Simulation summary

Within PBEsol on r2SCAN+rVV10 geometries, a freestanding (101)-oriented nonpolar Pbcn ZrO2 thin film with a thickness of 8 cation layers (indexed in a 5.0 × 5.6 × 5.2 Å basis, double-sided H2O adsorption, 2 per side per 41 Å² cell) (remark: not checked against measurements; the Pbcn crystal isn't quite a minimum; it may have no barrier to the lower form; only metastable) is found to have an energy measured from the monoclinic (P21/c) bulk and a reservoir of free H2O at 0 K of 206.4 meV per cation.